We ran hybrid DFT (HSE06) on a Co atom occupying a Zr lattice site in monoclinic ZrO2 (charge +1, spin 2, about C1 symmetry, nucleus: O with 1 Co at 1.73 Å and 2 Zr at 2.25 to 2.26 Å, 1.73 Å from the atom with the most spin) (remark: a lower, rearranged state exists; the ground state is unsure) and found that its isotropic part of the ¹⁷O hyperfine tensor is -11.9 MHz, its anisotropic ¹⁷O hyperfine coupling constant b (A∥ = a + 2b) is -8.11 MHz, its ¹⁷O quadrupole coupling constant is -4.12 MHz, its asymmetry parameter η is 0.82, its Voronoi spin population of the atom is 0.336 electrons and its net s-electron spin within the atom's projector augmented-wave sphere is 0.008 electrons.